a free-standing (100) film of 6 cation layers cut from polar orthorhombic (Pca21) ZrO2 (polar axis c, 1×2 cell, bare, doped with 2 Lu for Zr and 1 O vacancy per 51 Å² cell, dopants in the outermost cation layer) was studied in PBEsol on r2SCAN+rVV10 geometries (remark: the same calculation in r2SCAN+rVV10 missed its lab check; the doped film is only metastable; the doped film is only metastable with the dopants in the middle; includes a rearrangement of a face with the dopants in the middle), where its Lu segregation energy relative to the film centre, negative when favourable equals -0.258 eV per Lu. a substrate-free Hf₀.₅Zr₀.₅O₂ film with a thickness of 6 cation layers, cut parallel to the (100) plane of the polar Pca21 crystal (c-axis polar, Hf and Zr planes alternating, (1×2) cell, no adsorbates, 2 Lu substituted for Hf and 1 O vacancy in each 51 Å² cell, dopants in the first cation layer at the face of lower vacuum level before doping) was studied in r2SCAN+rVV10 (remark: this method missed its lab check; the doped film is only metastable; includes a rearrangement of a face with the dopants in the middle), where its Lu segregation energy relative to the film centre, negative when favourable equals -0.338 eV per Lu. the 7-cation-layer free-standing (0001) slab of hexagonal wurtzite AlN (P63mc) (2×2 periodicity with 3 × (OH⁻ on the positive-polarization face + H⁺ on the negative-polarization face), Lu_Al doping of 1 per 33 Å² cell in the outermost cation layer at the positive-polarization face) was studied in r2SCAN on r2SCAN+rVV10 geometries (remark: the same calculation in r2SCAN+rVV10 missed its lab check; includes a lasting rearrangement of the host), where its Lu segregation energy relative to the film centre, negative when favourable equals -3.095 eV per Lu.